Formula & System & Theory & Remark & Zn 1s binding energy shift in the initial-state approximation, relative to the Zn mean in the pristine film [eV] & Defect-induced initial-state shift in the Zn 1s binding energy of the same atom [eV] \\
\hline
a-InGaZnO4 & Zn atom (bonded to 4 O; 3.17 Å from the defect) at an O vacancy holding two H (charge 0; as two H on metals; the missing O was bonded to 2 In and 1 Zn; nearest metals In at 2.0 Å, In at 2.4 Å, Zn at 3.2 Å, Ga at 3.3 Å and Ga at 3.6 Å) & DFT-r2SCAN & not checked against measurements; a learned potential made the glass; with the core hole its sign may differ & 0.17 & 0.58 \\